potassium titanium chloride KTi2Cl7 (No. 11) by r2SCAN+U+rVV10 => potassium electric field gradient (Vzz) -0.29 ×10²¹ V/m², EFG asymmetry parameter η at the K site 0.71, absolute value of the nuclear quadrupole coupling constant of potassium 0.419 MHz, K NQR frequency ν_NQR (highest line) 0.227 MHz, titanium electric field gradient (Vzz) 5.93 ×10²¹ V/m², EFG asymmetry parameter η at the Ti site 0.05
Ga2GePo (No. 122) by r2SCAN+rVV10 => real relative permittivity (n² − k²) at 633 nm 11, ε2 at 633 nm 16
Mg4RhPtSn2 (P-6m2) by r2SCAN => average partial charge on magnesium by Bader partitioning 1.53 e, average partial charge on rhodium by Bader partitioning -2.76 e, average partial charge on platinum by Bader partitioning -2.79 e, average partial charge on tin by Bader partitioning -0.29 e
Mg4SnGe (R-3m) by r2SCAN => average partial charge on magnesium by Bader partitioning 1.53 e, average partial charge on tin by Bader partitioning -3.06 e, average partial charge on germanium by Bader partitioning -3.08 e
CaZn11Al intermetallic (No. 12) by r2SCAN => formation energy from the elements -0.1 eV/atom
HfAsSe (Immm) by r2SCAN => density of states at the Fermi level with spin-orbit coupling 0.11 per eV per atom
Ti4Mn3Rh intermetallic (No. 47) by r2SCAN => average partial charge on titanium by Bader partitioning 1.21 e, average partial charge on manganese by Bader partitioning -1.05 e, average partial charge on rhodium by Bader partitioning -1.72 e
ordered KI0.2Br0.8 (No. 139) by r2SCAN shifted to the HSE06 gap + SOC => n∞ 1.64, high-frequency relative permittivity 2.68, refractive index n (λ = 589 nm) 1.66, birefringence in the long-wavelength limit 0.001, birefringence (λ = 589 nm) 0.001, Abbe's number 34